First-principles data

compound & system & method & remark & C_Q (e²qQ/h) of ¹¹⁵In [MHz] \\
\hline
amorphous In-Ga-Zn oxide (In:Ga:Zn = 4:1:1) & In atom (bonded to 6 O; 3.54 Å from the defect) at interstitial H (charge -1; as a hydroxyl; nearest metals Zn at 2.5 Å, In at 2.5 Å, In at 2.7 Å, In at 2.8 Å and In at 3.0 Å) & LAK on r2SCAN geometries & such values missed their lab check, which had only other elements; a learned potential made the glass; metals trap two of the electrons, and in HSE06 such forms are almost never as stable as charge +1; includes a lasting rearrangement of the glass & 69 \\